formula & space group & case & method & remark & result \\
\hline
CoSi$_{2}$ & - & densely packed, square-faceted A step on the (111) facet, fluorite structure, unreconstructed, one layer high & RPBE on rescaled PBEsol geometries & the same calculation in r2SCAN+rVV10 missed its lab check & ratio of step energies (this one's per length to that of the B step (close-packed, with a triangular microfacet)) 1.57; step formation energy per length (extrapolated to an isolated step from terraces 5.4 to 15.2 Å wide) 210.4 meV/Å \\
Ni & Fm-3m & step along [010] on the (100) surface, unreconstructed, one layer high & LDA on rescaled PBEsol geometries & the same calculation in r2SCAN+rVV10 missed its lab check & ratio of step energies (this one's per length to that of the step along [011]) 1.37; step formation energy per length (extrapolated to an isolated step from terraces 5.2 to 12.1 Å wide) 123.6 meV/Å \\